Simulation summary

With optB88-vdW//rev-vdW-DF2, we obtain for the elementary step *CH$_3$C(O)CHCCH$_2$ → *CH$_3$C(O)CHCCH + *H over Sc/Si-terminated ScSi(010) (lattice parameters ordered c < a < b) (remark: not checked against measurements) a reaction energy (each species adsorbed separately) of -0.01 eV. With rev-vdW-DF2, we obtain for the reaction Ir(EtCp)(chd)* → Ir(cyclo[C(CH2CH2)CHCHCHCH])(chd)* + H* on Ir(100) (chd: 1,3-cyclohexadiene) (remark: this method puts whole depositions too far uphill; an adsorbed state has a lower form, perhaps behind a barrier; an adsorbate's ring lies on the surface, and has nearly left its metal) a reaction energy (each species adsorbed separately) of -4.17 eV. With r2SCAN+rVV10//rev-vdW-DF2, we obtain for the surface reaction Al(CH$_3$)$_2$ClI* → Al(CH$_3$)ClI* + CH$_3$* on θ-phase CuAl$_2$(101) (Al/Cu termination) (remark: this method puts whole depositions too far uphill) a reaction energy (each species adsorbed separately) of -0.52 eV. Calculations on the etch step (*Ge)(*GeH)GeI2 + I2(g) → (*Ge)GeI3 + *GeHI (I2 breaking the Ge-Ge chain bond; once the site has reacted with 1 HI) on mono-H-terminated Ge(110), one H per top-layer Ge (1.36 nm² cell) with HSE06-D3(BJ)//r2SCAN+rVV10 (remark: not checked against measurements; other bonds change too) yield a reaction energy (from the separated reactants to the product) of -1.48 eV.